First-principles data

amorphous Si3N4, surface groups: 4.3 NH2/nm² + 4.3 NH/nm², tris(acetylacetonato)iridium adsorbed, 2.33 nm² cell, gas at 10 Pa
functional: transition-state theory on rev-vdW-DF2//r2SCAN+rVV10
remark: not checked against measurements; one patch of a glass that a learned potential made; the slab has a lower form
log10(θ) at adsorption-desorption equilibrium for the intact molecule, 250 °C, reactions ignored: -7.7

bare Ru(0001) surface, bis(cyclopentadienyl)dimethylhafnium adsorbed on a full inhibitor layer of butanethiol (bound by BuSH → C4H9S* + ½ H2; 5.7 per nm²), 1.57 nm² cell, gas at 10 Pa
functional: transition-state theory on optB88-vdW//r2SCAN+rVV10
remark: not checked against measurements; with estimated vibrations
log10(θ) at adsorption-desorption equilibrium for the intact molecule, 250 °C, reactions ignored: -7.8

hydroxylated monoclinic HfO2(-111), with 2.3 terminal OH and 2.3 bridging OH per nm², HfCl4 adsorbed on a full inhibitor layer of (dimethylamino)trimethylsilane (bound by SiMe3(NMe2) + H* → SiC3H9* + C2H7N; 3.1 per nm²), 1.31 nm² cell, gas at 10 Pa
functional: transition-state theory on HSE06-D3(BJ)//r2SCAN+rVV10
remark: not checked against measurements; with estimated vibrations
log10(θ) at adsorption-desorption equilibrium for the intact molecule, 250 °C, reactions ignored: -9.1

α-cristobalite SiO2(101) surface with a single-silanol density of 4.9 nm⁻², MoCl5 adsorbed on a full inhibitor layer of (dimethylamino)trimethylsilane (bound by SiMe3(NMe2) + H* → SiC3H9* + C2H7N; 2.5 per nm²), 1.63 nm² cell, gas at 10 Pa
functional: transition-state theory on optB88-vdW//r2SCAN+rVV10
remark: not checked against measurements; with estimated vibrations
log10(θ) at adsorption-desorption equilibrium for the intact molecule, 400 °C, reactions ignored: -8.9

bare Cu(110), HfCl4 adsorbed on a full inhibitor layer of (dimethylamino)trimethylsilane (bound by SiMe3(NMe2) → SiC5H14N* + ½ H2; 1.9 per nm²), 1.08 nm² cell, gas at 10 Pa
functional: transition-state theory on optB88-vdW//r2SCAN+rVV10
remark: not checked against measurements; with estimated vibrations
log10(θ) at adsorption-desorption equilibrium for the intact molecule, 250 °C, reactions ignored: -4.3

bare W(110), tetrakis(ethylmethylamido)hafnium adsorbed on a full inhibitor layer of butanethiol (bound by BuSH → C4H9S* + ½ H2; 6.1 per nm²), less one molecule per cell,, 1.48 nm² cell, gas at 10 Pa
functional: transition-state theory on r2SCAN+rVV10
remark: not checked against measurements; the reference layer relaxed to a lower form; with estimated vibrations
log10(θ) at adsorption-desorption equilibrium for the intact molecule, 250 °C, reactions ignored: -10.6

TiN(111), with a full layer of O in the places of the next N, and H on one O in three, carrying the product of O-H* + CoCp2 → O-Co(C5H5)* + CpH, H2 adsorbed, 0.93 nm² cell, gas at 10 Pa
functional: transition-state theory on optB88-vdW//r2SCAN+rVV10
remark: not checked against measurements; the precursor's own reaction is doubtful
log10(θ) at adsorption-desorption equilibrium for the intact molecule, 250 °C, reactions ignored: -7.1